Calculated properties

TiN (100), bare, reaction [C6H6N]* + Ru(C6H6)(chd) → [C6H6N]Ru(C6H6)* + chd (Ru(C6H6)(chd) = (benzene)(1,3-cyclohexadiene)ruthenium) at a full inhibitor layer of aniline (bound by aniline → C6H6N* + ½ H2; 4.5 per nm²), 1.78 nm² surface unit cell, gas-phase pressure of 10 Pa | transition-state theory on rev-vdW-DF2//r²SCAN+rVV10 (remark: not checked against measurements; from a constrained structure, not a true saddle; the final products' energy is unknown; with estimated vibrations) | log10 of the net rate per site in s⁻¹, ignoring competing reactions (150 °C): -62.4 | log10 of the net rate per site in s⁻¹, ignoring competing reactions (250 °C): -50.7 | log10 of the net rate per site in s⁻¹, ignoring competing reactions (350 °C): -42.7
amorphous SiO2 with 4.1×10¹⁴ OH/cm², reaction O-H* + Ge2H6 → O-GeH3* + GeH4, 1.45 nm² surface unit cell, gas-phase pressure of 10 Pa | transition-state theory on r²SCAN+rVV10 (remark: this method missed its lab check on sticking probabilities; one patch of a glass that a learned potential made; the slab has a lower form; with estimated vibrations) | log10 of the net rate per site in s⁻¹, ignoring competing reactions (150 °C): -19.1 | log10 of the net rate per site in s⁻¹, ignoring competing reactions (250 °C): -15.4 | log10 of the net rate per site in s⁻¹, ignoring competing reactions (350 °C): -12.9 | log10 of the net rate per site in s⁻¹, ignoring competing reactions (450 °C): -11.1
amorphous Si2N2O (1.7 NH2/nm², 3.4 OH/nm², 3.4 NH/nm²), reaction O-H* + GeCl4 → O-GeCl3* + HCl, 1.18 nm² surface unit cell, gas-phase pressure of 10 Pa | transition-state theory on ωB97M-V//r²SCAN+rVV10 (remark: r2SCAN+rVV10 missed its lab check on sticking probabilities; includes a surface proton's move; its edge-sharing tetrahedra may be unusually reactive; one patch of a glass that a learned potential made; the adsorbed by-product has given its proton to another atom; the slab has a lower form; with estimated vibrations) | log10 of the net rate per site in s⁻¹, ignoring competing reactions (150 °C): -3.2 | log10 of the net rate per site in s⁻¹, ignoring competing reactions (250 °C): -2.8 | log10 of the net rate per site in s⁻¹, ignoring competing reactions (350 °C): -2.5 | log10 of the net rate per site in s⁻¹, ignoring competing reactions (450 °C): -2.3
bare cobalt(0001), reaction MoO2Cl2 → MoOCl2* + O* at a full inhibitor layer of butanethiol (bound by BuSH → C4H9S* + ½ H2; 6.1 per nm²), 1.47 nm² surface unit cell, gas-phase pressure of 10 Pa | transition-state theory on rev-vdW-DF2//r²SCAN+rVV10 (remark: not checked against measurements; from a constrained structure, not a true saddle; the inhibitors move aside, over an unknown barrier; the product can fall back, so it assumes a further step that takes 1 s; the top may be a constrained point on the way into the layer; with estimated vibrations) | log10 of the net rate per site in s⁻¹, ignoring competing reactions (250 °C): -24.4 | log10 of the net rate per site in s⁻¹, ignoring competing reactions (400 °C): -21.9 | log10 of the net rate per site in s⁻¹, ignoring competing reactions (550 °C): -20.3